## H-covered diamond (110) surface, neutral Sn atom on C's site, surface supercell of 1.07 nm²
r2SCAN+rVV10 results
remark: includes a rearrangement of the surface
average distance from the tin atom in the uppermost atomic layer to the host atoms bonded to it: 2.08 angstrom